## a-In-Ga-O (cation ratio In:Ga = 2:1), O atom (bonded to 4 In; 3.64 Å from the defect) at interstitial H (charge -1; as H on metal; nearest metals In at 1.9 Å, In at 2.0 Å, In at 2.3 Å, Ga at 3.2 Å and In at 3.3 Å)
HSE06 on r2SCAN geometries results
remark: such values missed their lab check; a learned potential made the glass; usually not the lowest form at this charge
¹⁷O C_Q: -1.83 MHz

## a-Ga-Zn-O (cation ratio Ga:Zn = 5:1), O atom (bonded to 3 Ga and 1 Zn; 3.02 Å from the defect) at interstitial H (charge -1; as H on metal; nearest metals Ga at 1.6 Å, Ga at 2.7 Å, Ga at 3.2 Å, Ga at 3.2 Å and Zn at 3.4 Å)
LAK on r2SCAN geometries results
remark: such values missed their lab check; a learned potential made the glass; usually not the lowest form at this charge; includes a lasting rearrangement of the glass
¹⁷O C_Q: 3.34 MHz